According to r²SCAN, RbMg(CO3)F (P-62m) has a ΔEf of -2.4 eV/atom. According to r²SCAN, Y3ONS2 (#12) has a ΔEf of -2.7 eV/atom. At the r²SCAN+rVV10 level, Bi4MgTe7 (#164) shows a ΔEf of -0.4 eV/atom. According to r²SCAN, Y15HfO24 (C2) has a ΔEf of -3.8 eV/atom. According to r²SCAN, Sr6YGa(BO3)6 (R-3) has a ΔEf of -3.0 eV/atom. According to r²SCAN, Sr4RhTaO8 (#65) has a ΔEf of -2.8 eV/atom. At the r²SCAN level, KNaS (#62) shows a ΔEf of -1.3 eV/atom. According to r²SCAN, Ho2Zn(SO4)2(TeO3)2 (P-1) has a ΔEf of -2.1 eV/atom. According to r²SCAN+U, cubic rubidium manganese trichloride has a ΔEf of -1.9 eV/atom. Experimentally, RbMnCl3 (hexagonal, hexagonal BaTiO3 type, P63/mmc) has a formation enthalpy of -224.7 kcal/mol (298 K, solution calorimetry). According to r²SCAN+U, Sr2CoReO6 (#148) has a ΔEf of -2.4 eV/atom. At the r²SCAN level, RbSm3F10 (Fm-3m) shows a ΔEf of -4.3 eV/atom. At the r²SCAN level, Pt2GaCrO8 (#65) shows a ΔEf of -1.3 eV/atom. According to r²SCAN, zinc oxysulfate (#11) has a ΔEf of -1.6 eV/atom. In the lab, Zn3O(SO4)2 (phase not stated) shows a formation enthalpy of -2320.4 kJ/mol, or -1.7178 eV/atom (298 K). According to r²SCAN, Cu2GeO3 (Cc) has a ΔEf of -1.0 eV/atom. At the r²SCAN level, ScNb2O6 (P21/c) shows a ΔEf of -3.1 eV/atom. At the r²SCAN+U level, NaCrF6 (#62) shows a ΔEf of -2.6 eV/atom. At the r²SCAN+U level, CuMgCoO4 (#74) shows a ΔEf of -1.6 eV/atom. According to r²SCAN+U, BiCrTeO6 (#163) has a ΔEf of -1.7 eV/atom. At the r²SCAN level, SrSiTeO6 (#149) shows a ΔEf of -2.3 eV/atom. According to r²SCAN+rVV10, CrMo2Se2S4 (R3m) has a ΔEf of -0.8 eV/atom. At the r²SCAN+rVV10 level, silicon telluride (#162) shows a ΔEf of 0.0 eV/atom. Experimentally, Si2Te3 (P-31c) has a formation enthalpy of -18.3 kcal/mol (mass spectrometry of vapour). According to r²SCAN, BiRuS (#14) has a ΔEf of -0.4 eV/atom. According to r²SCAN+rVV10, TeSe2 (P-3m1) has a ΔEf of 0.0 eV/atom. At the r²SCAN+rVV10 level, CsGeTaS5 (#2) shows a ΔEf of -1.0 eV/atom. At the r²SCAN level, NiNb3Se6 (#182) shows a ΔEf of -0.9 eV/atom. According to r²SCAN, La3Y13O24 (C2) has a ΔEf of -3.8 eV/atom. According to r²SCAN+U, U(PO4)Cl (#63) has a ΔEf of -2.9 eV/atom. According to r²SCAN, Lu2Si2O7 (P21/c) has a ΔEf of -3.5 eV/atom. At the r²SCAN level, Nb3Te (#223) shows a ΔEf of -0.2 eV/atom. At the r²SCAN+rVV10 level, Ag2SiSe3 (#9) shows a ΔEf of -0.3 eV/atom. At the r²SCAN level, LiGe2N3 (Cmc21) shows a ΔEf of -0.5 eV/atom. At the r²SCAN level, BaPdTeO6 (#149) shows a ΔEf of -1.5 eV/atom.